When monoclinic SrSn5Se6 (C2/m, monoclinic) is calculated with r2SCAN+rVV10, the ∂E_g/∂p is -62.5 meV/GPa, the calculated band gap volume deformation potential is 3.33 eV, the calculated direct band gap deformation potential ∂E_g,dir/∂ln V is 3.33 eV and the inverse volume compressibility is 53.3 GPa.
When tetragonal HgFe(SCN)4 (I-4, tetragonal) is calculated with r2SCAN meta-GGA, the μ_0M is 0.16 T.